an unsupported (0001) nanosheet of 2 cation layers taken from the wurtzite polymorph of ZnO (P6_3mc) (2×2 cell (36 Å²), adsorbed ion pairs at 2 per cell, F⁻ on the positive face, H⁺ on the negative face) was studied in HSE06 on r2SCAN+rVV10 geometries (remark: not checked against measurements; sensitive to the arrangement of H), where its E<sub>vac</sub>(P+ face) − E<sub>vac</sub>(P− face) equals 1.61 eV.
Within rev-vdW-DF2//r2SCAN+rVV10, methoxo(methyl)bis(methylcyclopentadienyl)hafnium adsorbed on a full inhibitor layer of butylphosphonic acid (bound by BuPO3H2 + OH* → PC4H10O3* + H2O; 3.4 per nm²), less one molecule per cell, on amorphous SiO<sub>2</sub> surface with an OH density of 4.1 nm⁻² (1.45 nm² surface unit cell) (remark: not checked against measurements; a better pose may have been missed; one patch of a glass that a learned potential made; the slab has a lower form) is found to have an energy of molecular adsorption, with negative values meaning bound of -0.84 eV.
Sb_Si at the (4,4) quadruple Shockley stacking fault (4SSF) on (0001) in silicon carbide in P6<sub>3</sub>mc, No. 186 (4H polytype, Zhdanov notation read towards the Si face, charge state +1) was studied in PBEsol on rescaled r2SCAN geometries (VASP) (remark: not checked against measurements; uncertain by about 0.01 eV from the potential step across the fault), where its segregation energy (on the site nearest the fault plane, negative if bound, from the bulk's hexagonal site, from the side of the polar fault on which the guest's energy is lower) equals 0.129 eV and its segregation energy (on the lowest site near the fault, negative if bound, from the bulk's hexagonal site, from the side of the polar fault on which the guest's energy is lower) equals 0.117 eV.
Within LAK, interstitial hydrogen in a stack of amorphous HfO<sub>2</sub> sandwiched between W(110) electrodes (8.7 Å from the outer electrode plane, interface 1, amorphous HfO<sub>2</sub> region, 8.8×10¹³ per cm²) (remark: one site in one model) is found to have a charge state at the electrode Fermi level of -1 e, a defect-to-electrode electron transfer (Bader charge analysis) of -0.34 and an atoms-in-molecules (AIM) net charge on the hydrogen atom of -0.58 e.
the aqueous cleavage of the Si-N bond of Si(NH2)3-NH2 (a cluster model of silicon nitride) by H2O2 (keeping its O-O bond) (3 additional explicit water molecules, 1 M etchant, associative mechanism) was studied in PBE0-D3(BJ)/SMD//B3LYP-D4 (remark: this method missed its lab check; ωB97M-V's Si-N barriers are far below those from measured etch rates), where its maximum Gibbs energy rise from the reactants or any minimum to a later transition state at 25 °C equals 50.6 kJ/mol and its log10 of the per-bond transition state theory rate in s⁻¹ at 25 °C in 1 M etchant equals 3.9.
An O atom (bonded to 1 In, 1 Ga and 2 Zn; 2.68 Å from the defect) at an O vacancy holding two H (charge 0; as two H on metals; the missing O was bonded to 1 In, 1 Ga and 1 Zn; nearest metals Zn at 1.9 Å, Ga at 1.9 Å, In at 2.3 Å, Zn at 3.4 Å and Zn at 3.5 Å) in amorphous In-Ga-Zn-O (In:Ga:Zn = 5:1:6) was studied in r2SCAN (remark: not checked against measurements; a learned potential made the glass; with the core hole its sign may differ), where its initial-state O 1s core-level binding energy shift relative to the O average in the defect-free film equals 0.36 eV and its O 1s binding energy shift without final-state effects, relative to the same atom in the absence of the defect equals 0.13 eV.
thermal ALD of Ru on Ru(0001) from Ru(2,3-dimethylbutadiene)(CO)<sub>3</sub>, followed by O<sub>3</sub> (doses: 10 Pa for 2 s then 100 Pa for 10 s, with 5 s purges, dmbd: 2,3-dimethylbutadiene) was studied in a mean-field microkinetic model on rev-vdW-DF2 (worse than guessing on published processes) (remark: this model missed its lab check; the model has no sink for the precursor's carbon, so any that stays limits growth; self-limited growth; may be a numerical spike), where its net growth per cycle (GPC) of Ru at 200 °C equals 3.4 atoms/nm².
90° Shockley partials in boron arsenide in F-43m, No. 216 (Burgers vector 1/6⟨112⟩, line along ⟨110⟩, glide plane (111), core structure: glide set, with the single-period reconstruction, dipole array with cores 16 Å apart) was studied in r2SCAN (remark: the same calculation in HSE06 missed its lab check; the cell has little or no gap, so it may not be converged; bands overlap or are partly filled), where its E<sub>HOMO</sub> − E<sub>VBM</sub>(bulk) over both dislocation cores, with bulk E<sub>g</sub> = 1.4 eV equals 0.07 eV and its lowest unoccupied state above the bulk valence band maximum, over both dislocation cores, for a bulk band gap of 1.4 eV equals 0.06 eV.
Within r2SCAN+rVV10, the reaction Al(CH3)3(g) → Al(CH3)2* + CH3* (dissociative adsorption; Al(CH3)2 goes to the P atom and CH3 to the In atom) at the two atoms of one dimer (bare In and bare P) on bare InP(001)(2×4) mixed-dimer surface (surface cell area 2.77 nm²) is found to have a Bader charge of the reacting In atom at the transition state of 0.61 e, a Bader charge of the reacting P atom at the transition state of -1.35 e, a Bader charge of the reacting Al atom at the transition state of 2.31 e and a Bader charge of the reacting C atom at the transition state of -0.45 e.
Within PBE0-D3(BJ)//ωB97X-D3(BJ), the CF<sub>3</sub>CF<sub>2</sub>CHCH⁻ + H fragmentation pathway of electron attachment to an isolated C<sub>2</sub>F<sub>5</sub>CH=CH<sub>2</sub> molecule (parent molecule: 3,3,4,4,4-pentafluoro-1-butene) (remark: not checked against measurements) is found to have a thermochemical threshold E<sub>th</sub>(0 K) of 3.04 eV.
Within LAK, OsZrSi in Pnma, No. 62 (r²SCAN meta-GGA geometry, axes labelled c, a, b from longest to shortest) (remark: its Fermi surface is small, so slight doping could change this greatly; it has a gap, or nearly one, in some functional, so may be no metal) is found to have a Fermi velocity averaged over the Fermi surface of 2.86 ×10⁵ m/s.
Within r2SCAN-D4//ωB97X-D3(BJ), gaseous Pd(OH)2 (name: dihydroxopalladium) (remark: the singlet is spin-contaminated, so the true gap is probably about twice this) is found to have an electronic energy difference (singlet minus triplet) of 0.11 eV.
Within r2SCAN+rVV10, (2,4-dimethylpentadienyl)(ethylcyclopentadienyl)ruthenium adsorbed on bare RuAl(110) (adsorbed without dissociation, 1.00/nm²) (remark: partly dissociated, with a bond stretched by over 18%) is found to have a largest C-C bond length change, adsorbed minus free molecule of 0.072 Å.
the dipolar dissociation (DD) channel e⁻ + VO<sub>2</sub> → O⁻ + [VO]⁺ + e⁻ (gas phase) was studied in PBE0-D3(BJ)//ωB97X-D3(BJ) (remark: not checked against measurements), where its thermochemical threshold E<sub>th</sub>(0 K) equals 11.26 eV.
Within optB88-vdW//rev-vdW-DF2, the decomposition of chemisorbed or physisorbed AlClF to surface-bound AlF and Cl on Al/Ir-terminated IrAl(110) (remark: this method puts whole depositions too far uphill) is found to have an energy of reaction with all species adsorbed separately of 0.36 eV.
Within RPBE//PBE0-D3(BJ), the gas-phase reaction SiH3I → SiH2 + HI (remark: not checked against measurements) is found to have an enthalpy of reaction at 298 K of 283.5 kJ/mol.
Na at the Ga position in wurtzite gallium nitride in P6<sub>3</sub>mc, No. 186 was studied in DD-RSH-CAM, where its ZPL energy for electron capture by the -1 charge state equals 2.00 eV, its relaxation energy for electron capture in charge state -1 equals 0.61 eV, its mean phonon energy E<sub>ph</sub> for capture of an electron by the -1 charge state equals 57 meV, its Huang–Rhys factor S (lower bound, electron capture, q = -1) equals 10.7, its classical electron capture barrier ΔE<sub>b</sub> (initial charge -1) equals 0.78 eV and its photoluminescence peak energy for radiative recombination of a conduction-band electron with the defect in charge state -1 equals 1.38 eV.
Mn in an interstitial position in zinc-blende SiGe (alloy with ordered site occupancy, spin-only moment 4 μ_B at charge state +1, 3 μ_B at charge state 0) was studied in HSE06 (remark: the spin is unsure), where its generalized coordinate change ΔQ, charge states +1/0 equals 1.62 amu^½ Å and its peak atomic displacement for the +1/0 charge-state pair equals 0.08 Å.
Within ωB97M-V//ωB97X-D3(BJ), gaseous BMeF2 (name: difluoro(methyl)borane) (remark: a structure keeps a stray imaginary mode) is found to have an AIE of 11.74 eV.
O adsorbed on clean Rh(100), coverage 20.9 nm⁻² (surface unit cell of 1.15 nm²) was studied in r2SCAN+rVV10 (remark: a rebuilt layer, which a real surface needn't reach; its electronic state is in doubt; r2SCAN+rVV10's magnetism here may be an artefact; this coverage is unstable against its neighbours, or a lower structure was missed), where its mean atoms-in-molecules (AIM) charge by Bader partitioning for added O with Rh coordination number 3 equals -0.78 e and its d_O-Rh (avg.), added O bound to 3 Rh equals 1.967 Å.
Within transition-state theory on ωB97M-V//r2SCAN+rVV10, the reaction N-H* + Hf(MeCp)2Me2 → N-Hf(MeCp)2Me* + CH4 (Hf(MeCp)2Me2 = dimethylbis(methylcyclopentadienyl)hafnium) on amorphous Si3N4 with 4.3 NH2 and 4.3 NH per nm² (2.33 nm² cell, gas at 10 Pa) (remark: r2SCAN+rVV10 missed its lab check on sticking probabilities; its edge-sharing tetrahedra may be unusually reactive; one patch of a glass that a learned potential made; the slab has a lower form) is found to have a lg(r<sub>net</sub> / s⁻¹) per site, competing pathways excluded, T = 150 °C of -5.9, a lg(r<sub>net</sub> / s⁻¹) per site, competing pathways excluded, T = 250 °C of -5.4, a lg(r<sub>net</sub> / s⁻¹) per site, competing pathways excluded, T = 350 °C of -5.1 and a lg(r<sub>net</sub> / s⁻¹) per site, competing pathways excluded, T = 450 °C of -4.8.
the product complex of the gas-phase protolysis Rh(CH2CHCH2)3 + HN(CH3)2 → Rh(CH2CHCH2)2(N(CH3)2) + CH3CHCH2 (S = 0) was studied in PW6B95-D3(BJ)//ωB97X-D3(BJ) (remark: not checked against measurements), where its H(298 K) − ΣH(free reactants, 298 K) equals 45.3 kJ/mol.
the ring opening of SiH<sub>2</sub>(SiH<sub>2</sub>)<sub>4</sub> (an amorphous Si cluster model) by HF<sub>2</sub>⁻ in aqueous solution at the Si-Si bond of SiH<sub>2</sub>-SiH<sub>2</sub> (3 additional explicit water molecules, 1 M etchant, associative mechanism) was studied in ωB97M-V/C-PCM//B3LYP-D4 (remark: this method missed its lab check), where its free energy of the pre-reaction complex with respect to the isolated reactants at 25 °C equals 30.8 kJ/mol, its first transition-state Gibbs energy referenced to infinitely separated reactants (silicon–fluorine bond formation and 2 hydrogen transfers, 25 °C) equals 71.7 kJ/mol, its relative Gibbs energy of intermediate 1 (adduct, 25 °C, separated reactants = 0) equals 57.0 kJ/mol, its second-intermediate free energy referenced to the free reactants (bond broken, entering group bonded to the centre, 25 °C) equals 75.2 kJ/mol and its ΔG<sub>PC</sub> relative to isolated reactants (T = 25 °C) equals -67.1 kJ/mol.
Within ωB97M-V//ωB97X-D3(BJ), the gas-phase dissociation YH(OEt)2 → Y(OEt)2 + H (remark: not checked against measurements) is found to have a bond dissociation energy D_0 of 3.03 eV.
Within rev-vdW-DF2, a layer of NH<sub>2</sub> adsorbed on the nickel/silicon-terminated (010) face of NiSi (indexed with b < a < c) (1.16 nm² surface supercell) (remark: the surface itself rearranges; at best metastable in rev-vdW-DF2; lies above a mixture of thinner and denser layers in rev-vdW-DF2) is found to have a work function for an areal density of 10.4 adsorbates per nm² of 2.60 eV and a layer-averaged Bader charge of the adsorbates at a surface density of 10.4 nm⁻² of -0.72 e.
a free-standing (111) slab of nonpolar orthorhombic (Pbcn) HfO<sub>2</sub> with 4 cation layers (pristine surface, indexed using lattice parameters 4.9, 5.7 and 5.2 Å) was studied in r2SCAN+rVV10 (remark: not checked against measurements; it may have no barrier to the lower form; only metastable), where its effective co-ordination number of cation layer 1, counting inwards from each face and averaging the two equals 4.9 and its effective co-ordination number of cation layer 2, counting inwards from each face and averaging the two equals 5.9.
A Zn atom (bonded to 3 O and 1 H; to 4 O without the defect; 1.81 Å from the defect) at an O vacancy holding one H (charge -1; as H on metal; the missing O was bonded to 1 In, 1 Ga and 2 Zn; nearest metals In at 1.9 Å, Ga at 1.9 Å, Zn at 2.4 Å, Zn at 2.4 Å and Zn at 3.4 Å) in amorphous In-Ga-Zn oxide (In:Ga:Zn = 2:1:3) was studied in r2SCAN (remark: such values missed their lab check; a learned potential made the glass; it may ionize in a larger cell; metals trap two of the electrons, and in HSE06 such forms are almost never as stable as charge +1), where its C_Q(⁶⁷Zn) equals 37.0 MHz and its η<sub>Q</sub> equals 0.36.
Within rev-vdW-DF2, CF<sub>3</sub>C(O)<sub>2</sub>CHC(O)CF(O)O/Cu(111) is found to have a shortest O-Cu distance (adsorbate O, surface Cu) of 1.95 Å, a shortest C-Cu distance (adsorbate C, surface Cu) of 2.16 Å, a longest O-C bond length in the adsorbate of 1.43 Å, a max. C-C bond length (adsorbate) of 1.60 Å and a longest C-F bond length in the adsorbate of 1.39 Å.
An O atom (neighbours Zn at 1.88 Å (which has 3 O), Zn at 1.95 Å (4 O), In at 2.17 Å (6 O); H at 2.28 Å; 2.28 Å from the defect) with the most spin in its sphere at interstitial H (charge 0; as H on metal; nearest metals Zn at 1.7 Å, Zn at 2.0 Å, Ga at 2.6 Å, Ga at 3.3 Å and In at 3.3 Å) in amorphous In-Ga-Zn-O (In:Ga:Zn = 1:1:2) was studied in HSE06 on r2SCAN geometries (remark: a learned potential made the glass; the structure isn't a minimum in HSE06; this form is never the stable one in HSE06), where its atomic s spin population ρ<sub>s</sub> in the PAW sphere equals 0.006 electrons and its atomic p spin population (PAW sphere) equals 0.294 electrons.
an isolated pair of neutral Rb and Y atoms (lowest electronic state found, relative to the separate atoms) was studied in scalar-relativistic CCSD(T) (remark: not checked against measurements), where its interaction energy at a separation of 0.3 Å equals 9124.6 eV, its interaction energy at a separation of 0.5 Å equals 2265.8 eV, its interaction energy at a separation of 0.6 Å equals 1220.0 eV, its interaction energy at a separation of 0.7 Å equals 721.4 eV, its interaction energy at a separation of 0.8 Å equals 459.2 eV and its interaction energy at a separation of 0.9 Å equals 304.7 eV.
Within harmonic transition-state theory on RPBE//rev-vdW-DF2, the elementary step CH<sub>3</sub>CH(CH<sub>3</sub>)NCHCNC(CH<sub>2</sub>)CH<sub>2</sub>* + O* → CH<sub>3</sub>CH(CH<sub>2</sub>)NCHCNC(CH<sub>2</sub>)CH<sub>2</sub>* + OH* on Ni(111) is found to have a log₁₀(k<sub>1</sub>/s⁻¹), forward step, per site with θ = 1 for each adsorbed reactant, T = 200 °C of -4.6, a log₁₀(k<sub>1</sub>/s⁻¹), forward step, per site with θ = 1 for each adsorbed reactant, T = 300 °C of -1.6, a log₁₀(k<sub>1</sub>/s⁻¹), forward step, per site with θ = 1 for each adsorbed reactant, T = 400 °C of 0.5 and a common logarithm of the rate constant of the back reaction in s⁻¹ per site, at 300 °C and unit coverages of 4.3.
Within optB88-vdW//r2SCAN+rVV10, bis(cyclopentadienyl)ruthenium adsorbed on hydroxylated monoclinic ZrO2(-111), with 4.5 bridging OH per nm² (1.33 nm² cell) (remark: not checked against measurements) is found to have an energy of molecular adsorption, with negative values meaning bound of -0.91 eV.